First-principles data

- Y2TaNbPb2 (P-4m2, #115): HSE03 density of states within about 0.2 eV of the Fermi level 0.814 states/eV per atom